DFT results

Compound  Case  Theory  Remark  ΔE(9→3) for segregation between atomic layers (negative if favourable) [eV]  Energy change on moving the solute from the ninth to the fifth atomic layer (negative if favourable) [eV]  E$_{seg}$ (atomic layer 9 → 7, negative = favorable) [eV]
H-covered GaP(001)-2×2  neutral Se atom on P's site, one H on each dimer, 1.18 nm² cell  HSE06-D3(BJ)//r²SCAN+rVV10  r2SCAN+rVV10 missed its lab check; its electronic state is in doubt  -0.20  -0.03  -0.04
H-covered GaP(001)-2×2  neutral Te atom on P's site, one H on each dimer, 1.18 nm² cell  rev-vdW-DF2//r²SCAN+rVV10  r2SCAN+rVV10 missed its lab check  -0.50  -0.11  -0.11